Computed values

ordered Zr0.75Ti0.25Sb in R3; r2SCAN; DOS(EF): 0.47 per eV per atom
Th-Pt-Pb compound ThPtPb in F-43m; r2SCAN; minimum platinum–lead bond distance d_min: 2.97 Å; minimum thorium–platinum bond distance d_min: 2.97 Å
Ba2PtSn3 in Pmm2; r2SCAN; interband imaginary permittivity ε″ at 3 eV: 9.8; interband imaginary permittivity ε″ at 5 eV: 6.4
enargite-type Cu3PSe4; GW (G₀W₀@r2SCAN); QP renormalization factor Z_VBM: 0.68; quasi-particle pole strength at the conduction band bottom: 0.72
Na2ZnGeSe4 in I-4; HSE06; computed bandgap energy: 2.6 eV
palladium bismuth sulfide (Pd3Bi2S2) in C2/m; r2SCAN; Pd 4d contribution to N(EF) in states per eV per Pd atom: 0.16; Bi 6s contribution to N(EF) in states per eV per Bi atom: 0.013; Bi 6p contribution to N(EF) in states per eV per Bi atom: 0.46; S 3p contribution to N(EF) in states per eV per S atom: 0.21
TiMo3Ga2C2 in P3m1; r2SCAN; ⟨V_Bader⟩(Ti): 9.5 Å^3; ⟨V_Bader⟩(Mo): 13.9 Å^3; ⟨V_Bader⟩(Ga): 17.4 Å^3; ⟨V_Bader⟩(C): 10.0 Å^3
calcium iodide (CaI2) in P-3m1; HSE06; computed bandgap energy: 4.5 eV [expt.: band gap 6.0 eV]
Sr-Pt-In-Sn compound Sr2Pt2In3Sn in Cm; r2SCAN; C_abs/V of a small sphere in water (400–700 nm): 19 μm²/μm³; C_abs/V of a small sphere in water (700–1350 nm): 6.5 μm²/μm³
Ti-W compound TiW in Fd-3m; r2SCAN; reflectivity at 450 nm: 47 %; reflectivity at 550 nm: 49 %; reflectivity at 633 nm: 53 %; reflectivity at 650 nm: 53 %
Zr2CuZn6 in P-3m1; r2SCAN; Zr 4d contribution to N(EF) in states per eV per Zr atom: 1.20; Cu 3d contribution to N(EF) in states per eV per Cu atom: 0.15; Zn 3d contribution to N(EF) in states per eV per Zn atom: 0.012
Sr3Au9In2 in Immm; r2SCAN; interband imaginary permittivity ε″ at 0.5 eV: 79; interband imaginary permittivity ε″ at 0.75 eV: 53; interband imaginary permittivity ε″ at 1 eV: 39; interband imaginary permittivity ε″ at 1.25 eV: 36; interband imaginary permittivity ε″ at 1.5 eV: 25; interband imaginary permittivity ε″ at 2 eV: 14
Sc6CuSb2 in P-62m; r2SCAN; reflectivity at 450 nm: 37 %; reflectivity at 550 nm: 40 %; reflectivity at 633 nm: 43 %; reflectivity at 650 nm: 45 %
Zr3NiPt2ZnIn2 in Amm2; r2SCAN; interband imaginary permittivity ε″ at 3 eV: 16; interband imaginary permittivity ε″ at 5 eV: 9.8
Sc-Fe-Rh compound Sc6FeRh5 in Immm; r2SCAN; formation enthalpy: -0.9 eV atom⁻¹
Fe2Pt3Cu in P4/mmm; r2SCAN; Fe 3d contribution to N(EF) in states per eV per Fe atom: 0.88; Pt 5d contribution to N(EF) in states per eV per Pt atom: 0.31; Cu 3d contribution to N(EF) in states per eV per Cu atom: 0.20
YAgW2O8 in P2/c; r2SCAN; bulk-to-shear modulus ratio: 2.90; longitudinal sound velocity: 4.54 km/s; transverse elastic wave velocity vt: 2.20 km/s; Debye velocity: 2.48 km/s; Debye temperature θD: 316 K; glass limit of κ_lat: 0.91 W m-1 K-1
iridium bismuth bromide (IrBi4Br2) in C2/m; r2SCAN+rVV10; formation enthalpy: -0.3 eV atom⁻¹
rubidium potassium zinc fluoride (RbKZnF4) in I4mm; HSE06; computed bandgap energy: 6.8 eV
Pd-Cu-Sn compound Pd12Cu6Sn in R-3; r2SCAN; Pd 4d contribution to N(EF) in states per eV per Pd atom: 0.62; Cu 3d contribution to N(EF) in states per eV per Cu atom: 0.16; Sn 5s contribution to N(EF) in states per eV per Sn atom: 0.074; Sn 5p contribution to N(EF) in states per eV per Sn atom: 0.30
lutetium bismuth vanadium oxide (LuBiV2O8) in I-4m2; r2SCAN shifted to the HSE06 gap with spin–orbit coupling; n⊥c (λ = 589 nm): 2.23; nc(589 nm): 2.45
CaCu5 in R32; r2SCAN; G: 10.9 GPa; modulus of elasticity in tension: 31.5 GPa; Poisson ratio: 0.44; mass per unit volume: 7.01 g cm⁻³; B: 89.0 GPa; universal anisotropy: 9.6
Rh-Au-Al compound Rh5AuAl4 in P4/mmm; r2SCAN; elastic tensor component C11: 330 GPa; elastic tensor component C12: 142 GPa; elastic tensor component C13: 151 GPa; elastic tensor component C33: 310 GPa; elastic tensor component C44: 110 GPa; elastic tensor component C66: 106 GPa
Ta-Fe-Ni compound TaFeNi2 in P4/mmm; r2SCAN with spin–orbit coupling; magnetic anisotropy constant K: -1.76 MJ/m³; magnetocrystalline energy: -0.54 meV per magnetic atom; total spin magnetisation (μ₀M_spin): 0.22 T
RbAuUTeSe2 in Cmcm; r2SCAN+rVV10; formation enthalpy: -1.1 eV atom⁻¹
NbVZn4 in F-43m; r2SCAN; Nb 4d contribution to N(EF) in states per eV per Nb atom: 1.80; V 3d contribution to N(EF) in states per eV per V atom: 1.68; Zn 3d contribution to N(EF) in states per eV per Zn atom: 0.020
strontium hafnium oxide (Sr2Hf3O8) in C2/m; HSE06; computed bandgap energy: 6.0 eV
Sr-Rh-Ga compound SrRhGa in Pnma; r2SCAN; L* value: 78; CIELAB a* (+ red, − green): 0.00; b*: 5; C* value in CIELAB color space: 5
NaUCl5 in C2/c; HSE06; computed bandgap energy: 3.4 eV
Hf-Ir-Al compound Hf2IrAl3 in P63/mmc; r2SCAN; C_abs/V of a small sphere in water (400–700 nm): 14 μm²/μm³; C_abs/V of a small sphere in water (700–1350 nm): 5.1 μm²/μm³
Hg-Bi compound HgBi2 in I4/mmm; r2SCAN+rVV10; average QTAIM charge of Hg: -0.22 e; average QTAIM charge of Bi: 0.11 e
Ba-Rh-Au-In compound Ba2RhAu3In4 in P-4m2; r2SCAN; unscreened Drude ħω_p: 4.23 eV; minimum unscreened plasma energy over polarizations: 2.89 eV; energy of the lowest-lying plasmon: 10.02 eV; plasmonic figure of merit −ε′/ε″ at 633 nm: 0.69; solar absorptance of an opaque sample: 35 %; luminous transmittance of a 10 nm thick film: 34 %